Computed values

We ran r2SCAN+rVV10 on Rb3Sc3HfSe8 (R-3m) and found that its rubidium phonon band centre is 80 cm-1, its scandium phonon band centre is 199 cm-1, its hafnium phonon band centre is 103 cm-1 and its selenium phonon band centre is 141 cm-1.

When lithium aluminum chloride (LiAlCl4) (P21/c) is calculated with r²SCAN, the high-frequency dielectric constant ε∞ is 2.50, the vibrational part of the static dielectric constant is 2.96, the refractive index n is 1.58, the birefringence δ is 0.036, the R (below Eg) is 0.051 and the clamped-ion polarisability is 11.8 Å³ per formula unit.